1. reaction Mo((CH3)3CN)2(N(CH3)2)2* → Mo((CH3)3CN)2(N(CH3)2)* + N(CH3)2* on Mo(321) precovered with 9.0 NH per nm², in-plane cell area 1.67 nm²: optB88-vdW//rev-vdW-DF2 (remark: the same calculation in rev-vdW-DF2 missed its lab check on clean surfaces' barriers; the layer rearranges into a higher form than its reference, and a lower one may exist; the search may have missed a lower arrangement of the layer) transition-state destabilisation relative to the clean surface, both energies referenced to the gas (positive = less stable) 2.34 eV
2. P42/nmc-phase HfO2 whose cation sites are 12.5% Y and whose O sites are 3.12% vacant, the vacancies compensating the dopant, lattice-matched to the polar phase's (111) plane under -2% biaxial strain, own minimum-energy orientation, cation disorder from a single Hf28Y4O62 SQS: r²SCAN+rVV10 (remark: the tetragonal cell is distorted, and is tetragonal only on average) volume per cation 33.03 Å3, average in-plane stress (positive = tensile, negative = compressive) -3.5 GPa
3. galena (PbS) in Fm-3m, #225, Ta_Pb, Δμi = 0 for all elements, relative to the elemental phases: rev-vdW-DF2 with HSE06 band edges (remark: not checked against measurements) defect formation enthalpy with the Fermi energy at midgap -0.62 eV, stable charge state q at midgap EF 3 e
4. anatase TiO2 in I4_1/amd, #141, Al_Ti-F_O complex, charge +1, spin 1/2, about C1 symmetry, nucleus: O with 1 Al at 1.94 Å and 2 Ti at 2.07 to 2.28 Å, with the most spin: HSE06 (remark: a lower, rearranged state exists) ¹⁷O A_iso -50.8 MHz, anisotropic part b of the ¹⁷O hyperfine interaction (A∥ = a_iso + 2b) -131 MHz, eQV_zz/h at the ¹⁷O nucleus -14.6 MHz, nuclear quadrupole coupling asymmetry η 0.22, integrated spin magnetization in the atom's Voronoi volume 0.892 electrons, l = 0 projected spin population in the atom's PAW sphere 0.013 electrons
5. EtSH adsorbed on fluorinated rutile GeO2(110), with 5.6 terminal F and 5.6 bridging F per nm², coverage 0.93 per nm², intact: r²SCAN+rVV10 (remark: not checked against measurements; the gap nearly closes, so it's sensitive to the cell and method; depends on the slab's thickness) Ead (negative values indicate attraction to the surface) -0.50 eV
6. SiO2 on InGaZnO4 (both amorphous), O atom (bonded to 1 H at 0.97 Å, 1 Zn at 2.12 Å and 2 In at 2.16 to 2.26 Å; bonded to the added H; 2.1 Å into the amorphous InGaZnO4 from the interface) at a Ga vacancy with added 2 H (charge +1; 2.1 Å into the amorphous InGaZnO4 from the interface) in a stack: HSE06 ΔSCF (remark: atoms' shifts narrowly missed their lab check; one small model of the interface; includes a wider rearrangement of the stack; an unsure alignment; atoms move off their sites) EB − ⟨EB⟩ for O 1s (average taken inside the amorphous InGaZnO4 without the defect) 1.75 eV
7. HfZrO4 in Pc, Rh on Hf's site, net spin 0 μB at charge -1 and 1 μB at charge -2: HISS + one-dimensional multiphonon theory with HSE06 coupling (remark: from an extrapolated curve; depends on where the coupling is taken; such values missed their lab check badly, and real capture can be far faster) σn (direct multiphonon, 300 K, q = -1) 9.4e-18 cm²
8. InN(000-1):H, reaction Mg(C5H5)2(g) + H* → MgC5H5* + C5H6(g) (exchange with a surface group; the molecule's C atom bonds to the surface group's H atom, and the rest of the molecule stays on the surface) at a surface N atom, 0.75 ML H coverage, 1.30 nm² surface cell: r²SCAN+rVV10 (remark: not checked against measurements) adsorption energy before reaction, E(adsorbed) − E(separated) -1.11 eV, ΔE_rxn from the separated reactants to the separated products 0.20 eV, energy of reaction from isolated reactants to adsorbed products, before any product desorbs 0.22 eV, E_des of the gaseous product -0.02 eV
9. Gd-substituted polar orthorhombic HfO2 with Gd on 6.25% of cation sites and 1.56% of the O sites vacant to compensate it, lattice-matched to the polar phase's (111) plane under -2% biaxial strain, own minimum-energy orientation, cation disorder from a single Hf30Gd2O63 SQS: LDA (remark: not checked against measurements) pseudocubic lattice parameter, shortest axis 4.972 Å, median of the three pseudocubic lattice parameters 5.000 Å, max(apc, bpc, cpc) 5.151 Å
10. formation of CHC* and H* from adsorbed CH2C on (010)-oriented ScSi with Sc/Si surface termination (Miller indices for c < a < b): optB88-vdW//rev-vdW-DF2 (remark: the same calculation in rev-vdW-DF2 missed its lab check) intrinsic activation energy of the surface step, from the adsorbed reactant 0.89 eV
11. amorphous ZrF4 model, reaction Zr* + 4 F* + 4 Hhfac(g) → Zr vacancy + Zr(hfac)4(g) + 4 HF(g) at a top Zr atom (originally bonded to 6 F), surface area of 1.39 nm² per cell: rev-vdW-DF2//r²SCAN+rVV10 (remark: r2SCAN+rVV10 missed its lab check on which materials etch; one site of one small amorphous model) energy change of the overall reaction per etched atom 2.19 eV
12. otherwise H-covered Si(001)-2×1, band of the antisymmetric Ge-H stretch of GeH3 bonded to Si (mixed with the antisymmetric Ge-H stretch of GeH3 bonded to Ge; 2 modes per cell) at the reacting site after the step Ge2H6(g) → GeH3* + GeH3* (at the two atoms of one dimer (bare Si and bare Ge)), 2.4 nm² cell: r²SCAN+rVV10 (remark: the product may have lower forms) lowest harmonic frequency in the band 2133 cm⁻¹, position of the band's highest-lying mode in the harmonic approximation 2137 cm⁻¹
13. Ge(110):Cl, neutral Sn atom on Ge's site, A = 1.36 nm² per surface cell: r²SCAN+rVV10 (remark: includes the strain of a crowded layer) mean Sn–host bond length ⟨d⟩ at a site in the outermost atomic layer 2.61 Å, mean Sn–host bond distance with Sn in the 2nd atomic layer 2.60 Å, average Sn–host bond length for Sn in the third atomic layer 2.59 Å, mean Sn–host nearest-neighbor distance in the fourth atomic layer 2.59 Å, average Sn–host bond length for Sn in the sixth atomic layer 2.58 Å
14. gaseous Ru(CH3S)Cp: ωB97X-D3(BJ) μ 2.56 D
15. Si-Si bond scission by HF(aq) in Si(OH)3-Si(GeH3)3 (a molecular model of SiGe), with 3 extra explicit water molecules and 1 M etchant, via an associative route: ωB97M-V/SMD//B3LYP-D4 (remark: this method missed its lab check) gas-phase electronic energy component of the Gibbs free energy of activation at 25 °C 5.6 kJ mol⁻¹, implicit-solvent correction to the activation free energy at 25 °C -14.7 kJ mol⁻¹, zero-point vibrational energy (ZPVE) contribution to the Gibbs energy of activation at 25 °C 12.0 kJ mol⁻¹, thermal enthalpy contribution to the Gibbs free energy of activation at 25 °C -2.7 kJ mol⁻¹, activation entropy term −TΔS‡ at 25 °C 58.3 kJ mol⁻¹
16. non-crystalline In-Ga oxide of metal composition In:Ga = 1:5, Ga atom (bonded to 5 O; to 4 O without the defect; 2.48 Å from the defect) at interstitial H (charge -1; as a hydroxyl; nearest metals Ga at 2.5 Å, Ga at 2.6 Å, Ga at 2.8 Å, Ga at 3.0 Å and Ga at 3.2 Å): r²SCAN (remark: such values missed their lab check; a learned potential made the glass; metals trap two of the electrons, and in HSE06 such forms are almost never as stable as charge +1; includes a lasting rearrangement of the glass; the sign means little, as η is near 1) ⁷¹Ga C_Q -10.5 MHz, asymmetry parameter of the nuclear quadrupole interaction 0.99
17. the reaction SiH3N(CH3)2* → N(CH3)2* + SiH3* on Co/Si-terminated CoSi(100) precovered with 8.5 Cl per nm², 1.17 nm² cell: rev-vdW-DF2 (remark: this method missed its lab check on clean surfaces' barriers; the surface itself rearranges; the layer rearranges into a higher form than its reference, and a lower one may exist; a lower path, on which other bonds change too, may exist; only an estimate, as no saddle converged; it binds differently on the clean surface) transition-state destabilisation relative to the clean surface, both energies referenced to the gas (positive = less stable) 4.13 eV
18. carbon substituted for silicon near the interface of Al2O3 with the (0001) face of 4H-SiC, 5.9 Å into the 4H-SiC from interface 1, the Si face, (0001), of 4H-SiC against Al2O3, at a site bonded to 4 C, Fermi level at the VBM of 4H-SiC, against graphite and Si: HISS (remark: one site in one model; not checked against measurements) formation energy of the defect with charge q = 0 4.17 eV
19. protonolysis reaction RhCl3 + (CH3)3CNH2 → Rh((CH3)3CNH)Cl2 + HCl in the gas phase: ωB97M-V//ωB97X-D3(BJ) (remark: this method missed its lab check on activation energies; the saddle lies below the separated products; a ground state's spin is unsure) enthalpy of the singlet transition state relative to the separated reactants at 298 K -32.7 kJ mol⁻¹
20. the reaction Ni(iPr-dad)2* → Ni(iPr-dad)* + iPr-dad* on Ni/Si-terminated NiSi(111) precovered with 3.9 I per nm², 1.54 nm² cell, iPr-dad: 1,4-diisopropyl-1,4-diazabutadiene: harmonic transition-state theory on rev-vdW-DF2 (remark: this method missed its lab check on clean surfaces' barriers; a lower path may have been missed; any barrier to entering the layer is left out; may be too fast, as any rise to the separated fragments isn't counted) log10 of the unblocked reaction probability per gas-surface encounter at 300 °C (no blocking by the layer) -4.5
21. Si0.5Ge0.5(100)-p(2×2) buckled dimers + 4.9 HF/nm² (adsorbed on the bare surface), removal of one surface atom as GeF4(g), surface area of 1.23 nm² per cell: r²SCAN+rVV10 (remark: not checked against measurements; a rebuilt layer, which a real surface needn't reach; an upper bound; one random arrangement of the alloy) minimum removal energy over the sites sampled, any ligands coming from the surface 6.95 eV
22. the reaction HCHO* → HCO* + H* on Ru(0001) precovered with 1.9 (MeCp) per nm², 1.59 nm² cell: harmonic transition-state theory on r²SCAN+rVV10//rev-vdW-DF2 (remark: the same calculation in rev-vdW-DF2 missed its lab check on clean surfaces' barriers; any barrier to entering the layer is left out) log10 of the unblocked reaction probability per gas-surface encounter at 300 °C (no blocking by the layer) 0.0
23. an O vacancy near the interface of orthorhombic HfO2(100) on amorphous Al2O3, 2.8 Å into the orthorhombic HfO2 from interface 2, at a site bonded to 4 Hf: HSE06 (remark: one site in one model; this method missed its lab check) vertical trap level above EV of orthorhombic HfO2 for charge 0 to -1 6.07 eV, lattice relaxation energy following the vertical 0 → -1 transition 0.72 eV, vertical trap level above EV of orthorhombic HfO2 for charge -1 to 0 4.43 eV, lattice relaxation energy following the vertical -1 → 0 transition 0.92 eV, configuration-coordinate difference ΔQ between the 0 and -1 charge states 3.1 amu^½ Å
24. α-cristobalite SiO2(101) with 4.9 single silanols per nm², Si atom (in C4H12NO3Si; bonded to H, O and N, and to O of the surface) of the adsorbed product of the step O-SiH2(NHtBu)* + O3 → O-SiH(NHtBu)(OOOH)* (earlier: SiH2(NHtBu)2 binds at O-H and loses NHtBu as tBuNH2), coverage 0.61 per nm²: HSE06 ΔSCF on r²SCAN+rVV10 geometries (remark: its lab check passed, but had no case like this; the product may have lower forms) Si 2p3/2 binding energy (referenced to the vacuum level of the adsorbate-free surface, calibrated to one measured line) 107.93 eV, XPS chemical shift of Si 2p3/2 from the substrate component -0.76 eV